We ran DFT-PBE on In2GaAlS6 in P-6m2, hexagonal (at 0.5 GPa) and found that its directional harmonic mean hole mass ⟨1/m_h*⟩⁻¹ is 0.819 m0.
When Mo2Se3Te in P3m1, trigonal (+1.5% (0001) biaxial strain, out-of-plane dimension fixed) is calculated with PBE+D3(BJ), the directional harmonic mean hole mass ⟨1/m_h*⟩⁻¹ is 1.026 m0, the E(ε) − E(0) is 5.920 meV atom⁻¹ and the average of the two in-plane principal stresses (tension taken as positive) is 2.952 GPa.
When CaZrO2Se in Amm2, orthorhombic is calculated with DFT-PBE (remark: doubtful), the directional harmonic mean hole mass ⟨1/m_h*⟩⁻¹ is 1.739 m0.
We ran DFT (LDA) on YScGaN3 in P3m1, trigonal (lattice parameters set to YScInN3 values) and found that its directional harmonic mean hole mass ⟨1/m_h*⟩⁻¹ is 0.597 m0.
When MgZnSeTe in Pmm2, orthorhombic ((001) biaxial strain, ε = +1.5%) is calculated with DFT-r2SCAN, the directional harmonic mean hole mass ⟨1/m_h*⟩⁻¹ is 0.388 m0, the E(ε) − E(0) is 2.027 meV atom⁻¹ and the average of the two in-plane principal stresses (tension taken as positive) is 0.820 GPa.
We ran DFT-PBEsol on Pb2HfSnO6 in Pmm2 (+1.6% uniaxial strain along [100]) and found that its directional harmonic mean hole mass ⟨1/m_h*⟩⁻¹ is 0.618 m0, its E(ε) − E(0) is 2.246 meV atom⁻¹ and its uniaxial stress (tension positive) is 3.442 GPa.
When WMoS2Se2 in Cm, monoclinic (+2.4% [001] uniaxial strain) is calculated with mBJ, the directional harmonic mean hole mass ⟨1/m_h*⟩⁻¹ is 0.708 m0.
When zinc germanium diphosphide in I-42d, tetragonal (lattice parameters set to CdGeP2 values) is calculated with r2SCAN+rVV10, the directional harmonic mean hole mass ⟨1/m_h*⟩⁻¹ is 0.159 m0. As measured, unstrained ZnGeP2 (chalcopyrite, I-42d) has a hole mass of 0.5 m_e.
We ran vdW-DF on MgCdGe2P4 in I-4 (-1.2% biaxial strain in the (001) plane) (remark: doubtful: the result may have an error that comes from the set-up or the analysis) and found that its directional harmonic mean hole mass ⟨1/m_h*⟩⁻¹ is 0.300 m0.
We ran vdW-DF-cx on a 2D sheet of SnPt2S2Te3Se and found that its directional harmonic mean hole mass ⟨1/m_h*⟩⁻¹ is 0.835 m0.
We ran DFT-PBE on TiFeTe in F-43m, cubic and found that its directional harmonic mean hole mass ⟨1/m_h*⟩⁻¹ is 1.182 m0, its G_Hill is 74.01 GPa, its Young's modulus E in the Hill approximation is 189.7 GPa, its elastic tensor component C11 is 271.3 GPa and its elastic tensor component C12 is 81.76 GPa.
We ran vdW-DF-cx on Mg2SnSiN4 in I-4, tetragonal (-3% (001) biaxial strain, out-of-plane dimension fixed) and found that its directional harmonic mean hole mass ⟨1/m_h*⟩⁻¹ is 1.116 m0.
We ran DFT-PBE on HgZnS2 in Cm (+1.6% biaxial strain in the (001) plane, other dimensions held) and found that its directional harmonic mean hole mass ⟨1/m_h*⟩⁻¹ is 0.155 m0, its E(ε) − E(0) is 4.448 meV atom⁻¹ and its average of the two in-plane principal stresses (tension taken as positive) is 1.956 GPa.
When HfZr3O8 in Amm2, orthorhombic ((010) biaxial strain, ε = -1%) is calculated with rSCAN (remark: doubtful), the directional harmonic mean hole mass ⟨1/m_h*⟩⁻¹ is 1.554 m0.
When Hf2ZrS6 in P-3m1, trigonal ([11-20], [1-100] shear strain component = +3%) is calculated with optB88-vdW, the directional harmonic mean hole mass ⟨1/m_h*⟩⁻¹ is 0.699 m0, the E(ε) − E(0) is 3.761 meV atom⁻¹ and the τ_shear is 1.823 GPa.
When Te2MoO9 in Cmmm, orthorhombic is calculated with SCAN (remark: doubtful), the directional harmonic mean hole mass ⟨1/m_h*⟩⁻¹ is 1.568 m0.
We ran GLLB-SC on MgCdZn2Se4 in Cm, monoclinic and found that its directional harmonic mean hole mass ⟨1/m_h*⟩⁻¹ is 0.365 m0.
We ran DFT-PBE on TiSi3O8 in C2/m, monoclinic (lattice parameters set to GeSi3O8 values) and found that its directional harmonic mean hole mass ⟨1/m_h*⟩⁻¹ is 1.477 m0.
When ScGaN2 in P3m1, trigonal (lattice parameters set to InGaN2 values) is calculated with SCAN (remark: doubtful), the directional harmonic mean hole mass ⟨1/m_h*⟩⁻¹ is 0.855 m0.
We ran DFT-PBEsol on KLiTaNbO6 in R3, rhombohedral and found that its directional harmonic mean hole mass ⟨1/m_h*⟩⁻¹ is 1.551 m0.
We ran GLLB-SC on Ga2AlAs3 in Imm2 (+4.5% biaxial strain in the (001) plane, other dimensions held) and found that its directional harmonic mean hole mass ⟨1/m_h*⟩⁻¹ is 0.090 m0.
When InB2N2P in Cm, monoclinic is calculated with DFT-PBEsol (remark: doubtful), the directional harmonic mean hole mass ⟨1/m_h*⟩⁻¹ is 0.542 m0.
We ran DFT-r2SCAN on AgSbOS in P3m1, trigonal and found that its directional harmonic mean hole mass ⟨1/m_h*⟩⁻¹ is 0.807 m0.
We ran rVV10 on Al3B4N7 in Cm, monoclinic and found that its directional harmonic mean hole mass ⟨1/m_h*⟩⁻¹ is 1.368 m0.